First-principles data

When a vacant As site complexed with a Sn atom occupying a Ga lattice site in zinc-blende GaAs (charge +1, spin 1/2, about Cs symmetry, nucleus: Ga with 4 As at 2.45 to 2.46 Å, 7.85 Å from the atom with the most spin) is calculated with DD-PBE0 on HSE06 geometries (remark: this charge is never the stable one), the Voronoi atomic spin population ρ is 0.025 electrons.
When Zn on Hf's site in HfSiO4 in I41/amd (charge -1, spin 1/2, about Cs symmetry, nucleus: Hf with 8 O at 2.08 to 2.30 Å, 2.16 Å from the atom with the most spin) is calculated with DFT-HSE06 (remark: this charge is never the stable one), the Voronoi atomic spin population ρ is -0.010 electrons, the p-projected spin magnetization within the atom's PAW sphere is -0.001 electrons and the d-orbital spin population in the atom's PAW sphere is -0.010 electrons.
We ran DD-PBE0 on HSE06 geometries on Si on C's site next to vanadium (V, which isn't a vacancy) on Si's site in 4H-SiC in P63mc (4H polytype, charge +2, spin 1/2, on the hexagonal site of C and the hexagonal site of Si, about Cs symmetry, nucleus: Si with 4 C at 1.82 to 1.95 Å and 1 V at 2.42 Å, 2.42 Å from the atom with the most spin, mean of 2 alike) and found that its Voronoi atomic spin population ρ is 0.010 electrons.
When a Zr atom occupying a Hf lattice site complexed with a N atom occupying an O lattice site in o-HfO2 in Pca21, No. 29 (charge 0, spin 1/2, on the O site with 3 Hf at a mean 2.10 Å, about C1 symmetry, nucleus: Zr with 6 O at 2.04 to 2.24 Å and 1 N at 2.19 Å, part of the defect, 2.19 Å from the atom with the most spin) is calculated with DD-PBE0 on HSE06 geometries (remark: the electron may be partly the host's own), the Voronoi atomic spin population ρ is -0.006 electrons.
When the H interstitial complexed with a N atom occupying an O lattice site in hexagonal La2O3 (charge +1, spin 1/2, on the O site with 6 La at a mean 2.73 Å, about C1 symmetry, nucleus: La with 6 O at 2.31 to 2.79 Å and 1 N at 2.80 Å, 2.8 Å from the atom with the most spin) is calculated with DFT-HSE06 (remark: this charge is never the stable one), the Voronoi atomic spin population ρ is 0.007 electrons, the site-projected net spin of s character (PAW sphere) is 0.001 electrons, the p-projected spin magnetization within the atom's PAW sphere is 0.005 electrons, the d-orbital spin population in the atom's PAW sphere is -0.001 electrons and the f component of the site's PAW-sphere spin magnetisation is 0.001 electrons.
We ran PBEsol on HSE06 geometries on an Au atom occupying a Sn lattice site in cassiterite (SnO2) (charge -1, spin 1, about D2h symmetry, nucleus: Sn with 6 O at 2.02 to 2.08 Å, 3.2 Å from the atom with the most spin, mean of 2 alike) (remark: the ground state is unsure) and found that its Voronoi atomic spin population ρ is 0.004 electrons.
When a Zn atom occupying a Ga lattice site complexed with an Al atom occupying a Ga lattice site in wurtzite GaN (charge 0, spin 1/2, about C1 symmetry, nucleus: Ga with 4 N at 1.95 Å, 5.04 Å from the atom with the most spin) is calculated with DFT-HSE06, the Voronoi atomic spin population ρ is 0.002 electrons, the site-projected net spin of s character (PAW sphere) is -0.001 electrons, the p-projected spin magnetization within the atom's PAW sphere is 0.003 electrons and the d-orbital spin population in the atom's PAW sphere is 0.002 electrons.
We ran DD-PBE0 on HSE06 geometries on Pt on Hf's site in HfZrO4 in Pc (polar orthorhombic phase, Hf and Zr in alternate (001) planes, charge -1, spin 1/2, about C1 symmetry, nucleus: Pt with 5 O at 2.02 to 2.20 Å, part of the defect and with the most spin) and found that its Voronoi atomic spin population ρ is 0.655 electrons.
When Mg on Ga's site next to Mg on Ga's site in zinc-blende GaP in F-43m (charge -1, spin 1/2, about C2v symmetry, nucleus: Ga with 4 P at 2.31 to 2.37 Å, 2.31 Å from the atom with the most spin, mean of 2 alike) is calculated with PBEsol on HSE06 geometries (remark: probably depends on the cell's size), the Voronoi atomic spin population ρ is 0.003 electrons.
When an Y atom occupying a Ge lattice site complexed with a Si atom occupying a Ge lattice site in α-quartz GeO2 (charge 0, spin 1/2, about C1 symmetry, nucleus: Y with 6 O at 2.04 to 3.06 Å, part of the defect, 2.48 Å from the atom with the most spin) is calculated with r2SCAN on HSE06 geometries (remark: a lower, rearranged state exists), the Voronoi atomic spin population ρ is -0.009 electrons.
We ran DFT-HSE06 on a Ti atom occupying a Zr lattice site complexed with a C atom occupying an O lattice site in monoclinic ZrO2 in P21/c, No. 14 (charge +1, spin 1/2, on the O site with 3 Zr at a mean 2.09 Å, about C1 symmetry, nucleus: Ti with 1 C at 1.97 Å and 6 O at 1.98 to 2.28 Å, part of the defect, 1.97 Å from the atom with the most spin) (remark: this charge is never the stable one) and found that its Voronoi atomic spin population ρ is 0.081 electrons, its site-projected net spin of s character (PAW sphere) is 0.001 electrons, its p-projected spin magnetization within the atom's PAW sphere is 0.003 electrons and its d-orbital spin population in the atom's PAW sphere is 0.068 electrons.
When the F interstitial complexed with a Ge vacancy in diamond-cubic Ge in Fd-3m, No. 227 (at the measured lattice, charge -1, spin 1, about Cs symmetry, nucleus: Ge with 3 Ge at 2.45 to 2.50 Å and 1 F at 2.74 Å, with the most spin, mean of 2 alike) is calculated with PBEsol on HSE06 geometries (remark: the ground state is unsure; probably depends on the cell's size; not a gapped ground state in this method), the Voronoi atomic spin population ρ is 0.223 electrons.
When a native O interstitial complexed with a Ge atom occupying an Y lattice site in cubic Y2O3 in Ia-3, No. 206 (charge 0, spin 1/2, on the Y site with 6 O at a mean 2.28 Å, about C1 symmetry, nucleus: Y with 7 O at 2.17 to 3.03 Å, 2.17 Å from the atom with the most spin) is calculated with DFT-HSE06 (remark: this charge is never the stable one), the Voronoi atomic spin population ρ is -0.010 electrons, the site-projected net spin of s character (PAW sphere) is -0.001 electrons, the p-projected spin magnetization within the atom's PAW sphere is -0.004 electrons and the d-orbital spin population in the atom's PAW sphere is -0.012 electrons.
We ran PBEsol on HSE06 geometries on a vacant O site complexed with a Ti atom occupying a Mg lattice site in cubic MgO in Fm-3m, No. 225 (charge +1, spin 1/2, about C2v symmetry, nucleus: Ti with 5 O at 2.01 to 2.13 Å, part of the defect and with the most spin) and found that its Voronoi atomic spin population ρ is 0.863 electrons.
We ran PBEsol on HSE06 geometries on a substitutional In dopant complexed with a substitutional Au dopant in diamond cubic Si (charge +1, spin 1/2, about Cs symmetry, nucleus: Si with 3 Si at 2.33 to 2.35 Å and 1 In at 2.54 Å, 6.27 Å from the atom with the most spin) and found that its Voronoi atomic spin population ρ is 0.048 electrons.
We ran DFT-HSE06 on a Tc atom occupying a Si lattice site in beta-Si3N4 in P63/m, No. 176 (charge +2, spin 1/2, about Cs symmetry, nucleus: Si with 4 N at 1.71 to 1.78 Å, 3.05 Å from the atom with the most spin) and found that its Voronoi atomic spin population ρ is 0.010 electrons, its site-projected net spin of s character (PAW sphere) is 0.003 electrons, its p-projected spin magnetization within the atom's PAW sphere is 0.006 electrons and its d-orbital spin population in the atom's PAW sphere is 0.002 electrons.
We ran DFT-HSE06 on a Co atom occupying a Ti lattice site in anatase TiO2 (charge -1, spin 2, about Cs symmetry, nucleus: Ti with 6 O at 1.92 to 1.99 Å, 3.7 Å from the atom with the most spin) and found that its Voronoi atomic spin population ρ is 0.020 electrons, its site-projected net spin of s character (PAW sphere) is 0.001 electrons, its p-projected spin magnetization within the atom's PAW sphere is 0.003 electrons and its d-orbital spin population in the atom's PAW sphere is 0.019 electrons.
We ran r2SCAN on HSE06 geometries on S on O's site next to interstitial Cu in α-quartz SiO2 in P3221 (charge 0, spin 1/2, about C1 symmetry, nucleus: Si with 3 O at 1.63 to 1.66 Å, 1 Cu at 2.26 Å and 1 S at 2.42 Å, 2.26 Å from the atom with the most spin) (remark: this charge is never the stable one) and found that its Voronoi atomic spin population ρ is 0.178 electrons.
When an Y atom occupying an Al lattice site complexed with a C atom occupying an O lattice site in sapphire (Al2O3) (charge -1, spin 1/2, about C1 symmetry, nucleus: Y with 5 O at 2.07 to 2.29 Å and 1 C at 2.20 Å, part of the defect, 2.2 Å from the atom with the most spin) is calculated with DD-PBE0 on HSE06 geometries, the Voronoi atomic spin population ρ is 0.070 electrons.
When a substitutional Sn dopant complexed with a substitutional Mg dopant in cubic C in Fd-3m, No. 227 (charge +2, spin 1, about C3v symmetry, nucleus: C with 3 C at 1.49 to 1.62 Å, 1 Mg at 1.87 Å and 1 Sn at 2.29 Å, 3.1 Å from the atom with the most spin, mean of 3 alike) is calculated with r2SCAN on HSE06 geometries (remark: probably depends on the cell's size), the Voronoi atomic spin population ρ is 0.148 electrons.